GeIr₆Zn₅ (#65) / rev-vdW-DF2 / density of states within about 0.4 eV of the Fermi energy: 0.498 states/eV per atom
Ag₂Ge₃SiSn₂Te₈ (#12) / r2SCAN meta-GGA / mean atomic volume: 26.9 Å³ per atom
Au₃BiMg₂ (#123), (101) slab, 15.8 Å film / r2SCAN meta-GGA / density of states within about 0.2 eV of the Fermi energy: 0.370 states/eV per atom
NiCl2 (P63mc), sheet, 2 layers / rVV10 / harmonic mean of the directional hole effective masses: 0.885 m_0 / max. atomic spin moment ms: 1.490 μB
AlO₈ScTa₂ (#1) / GGA-PBEsol / mean atomic volume: 10.4 Å³ per atom
GeIn₂La₃ (#164) / r2SCAN meta-GGA / mean atomic volume: 29.2 Å³ per atom
Ge₂SbSr₅ (#69), neutral point defect Ge_Sb, 32-atom cell / r2SCAN+SOC / density of states within about 0.4 eV of the Fermi energy: 0.287 states/eV per atom
Gd₃InO₆ (#148), point defect Zn_In (site 2 of 2), 1 in 4 / GGA-PBEsol / net spin magnetic moment per cell: 83 μB / max. atomic spin moment ms: 6.829 μB
As₂BaNiV (#119) / r2SCAN meta-GGA / polycrystalline shear wave velocity: 2.392 km s⁻¹ / Debye temperature from elastic constants: 286.4 K
CuSTl (#129), sheet, 1 layer / r2SCAN+rVV10 / energy of cleavage: 0.46 J/m2
Na₄NpO₅ (#87), point defect N_O (6-fold site), 1 in 15 / HSE06 hybrid DFT / calculated E_LUMO − E_HOMO: 0.179 eV / net spin magnetic moment per cell: 2 μB / max. atomic spin moment ms: 0.983 μB
CaIrNiP2 (I-4m2), (100) surface, 5.9 Å film / r2SCAN meta-GGA / E_surf: 1.08 J/m2
Si₃Y (#139) / optB88-vdW / density of states within about 0.4 eV of the Fermi energy: 0.380 states/eV per atom
stannite CdCu₂SiTe₄ (#121), point defect Hf_Cd, 1 in 4 / MACE-MPA-0 (machine-learned potential) / substitution energy: 0.85 eV
WCr (Imma), (001) surface, 12.8 Å film / r2SCAN+rVV10 / E_surf: 3.75 J/m2
AuInMg₂ (#123) / r2SCAN+D3(BJ)+SOC / density of states within about 0.4 eV of the Fermi energy: 0.326 states/eV per atom
C54-titanium disilicide, point defect Cd_Si, 6.25% Cd / GGA-PBEsol / density of states within about 0.4 eV of the Fermi energy: 0.450 states/eV per atom
CuSr₂ (#12) / HSE06 hybrid DFT (remark: doubtful: it includes the strain energy of another functional's geometry) / enthalpy of formation: -0.05 eV/atom
Ir₂O₆Y, (11-20) film, about 10 Å thick (on the ordered crystal's own axes), with N for the outermost O / HSE06 hybrid DFT / calculated band gap: 0.00 eV
PS₃Tl (#71), (110) slab, 10.2 Å film / HSE06 hybrid DFT / E_surf: 0.03 J/m2
MgRh2Zn3Si2 (P3m1), neutral Si vacancy (site 1 of 2), 32-atom cell / TM / density of states within about 0.4 eV of the Fermi energy: 0.300 states/eV per atom
Hf4Fe4Ir2Rh2Al3In (Fmm2) / r2SCAN meta-GGA / mean atomic volume: 14.8 Å³ per atom
Ag₂SiSnTe₄ (#42), point defect Au_Sn, 1 in 4 / DFT-LDA (remark: doubtful: it includes the strain energy of another functional's geometry) / substitution energy: 0.84 eV
IrO₅W (#38), point defect Cl_O (next to 2 Ir and 1 W), 1 in 20 / HSE06 hybrid DFT / substitution energy: 1.94 eV
Al₄Cu (#166), (10-11) slab, 9.7 Å film / OFR2 (remark: doubtful: it includes the strain energy of another functional's geometry) / E_surf: 0.99 J/m2
IrSn (#164), point defect Fe_Sn, 1 in 18 / HSE06 hybrid DFT / density of states within about 0.4 eV of the Fermi energy: 0.330 states/eV per atom / electron spin polarization in an energy window around EF: -3.31 % / max. atomic spin moment ms: 3.808 μB
β-selenium(IV) oxide, point defect Cu_Se (site 1 of 2), 1 in 16 / HISS (remark: doubtful: the cell's symmetry or starting geometry may have kept it from a lower structure) / calculated largest energy gap near the Fermi level: 2.640 eV / calculated E_LUMO − E_HOMO: 2.640 eV / net spin magnetic moment per cell: 3 μB / max. atomic spin moment ms: 1.106 μB
Hf4MoC3N2 (R-3m), B substituting for N, 1 in 6 / GGA-PBEsol / density of states within about 0.4 eV of the Fermi energy: 0.258 states/eV per atom
Cs₄SSe₄Te (#8) / r2SCAN meta-GGA / harmonic mean of the directional hole effective masses: 2.574 m_0
HfRhPdSn (F-43m), (110) surface, 9.2 Å film / r2SCAN+SOC / density of states within about 0.2 eV of the Fermi energy: 0.617 states/eV per atom
F₆InRh (#12), sheet, 2 layers / HSE12 / ionisation energy: 9.48 eV
vanadium trioxide (#12), (100) slab, 19.9 Å film / HSEsol / work function φ: 5.15 eV; vs lab value: V2O3 (R-3c): work function = 4.9 eV (photoemission spectroscopy)